Simulation summary

Calculations on Ba₈In₆O₁₇ (C2/m) with DFT-r2SCAN yield an electrons per atom (filled shells, O 2p) of 5.2 and a band centre from the valence band top (filled shells, O 2p) of -1.53 eV.